| Formula | Symmetry | System | Functional | Result |
|---|---|---|---|---|
| W6ZnSiSe6 | P-6 | +2.25% uniaxial strain along [0001] | PET-MAD-S 1.6 (machine-learned potential) | V/N 19.2 Å³ per atom |
| Ti$_{7}$NbC$_{4}$ | R3m, #160 | +2.4% biaxial strain in the (10-10) plane, other dimensions held | PET-MAD-S 1.6 (machine-learned potential) | ΔE vs. the undeformed cell 16.19 meV/atom; average in-plane stress (σ$_{xx}$ + σ$_{yy}$)/2 (tensile > 0) 7.768 GPa |